First-principles data

gas-phase dissociative electron attachment e⁻ + SiMe2(SH) → SiMe2 + SH⁻ | PBE0-D3(BJ)//ωB97X-D3(BJ) (remark: not checked against measurements) | thermochemical threshold Eth(0 K): 0.87 eV
formation of the MoI₄⁺/I⁻ ion pair in electron collisions with free MoI₅ molecules | CCSD(T)//ωB97X-D3(BJ) (remark: not checked against measurements; some of this molecule's thresholds have a large triples correction) | thermochemical threshold Eth(0 K): 5.54 eV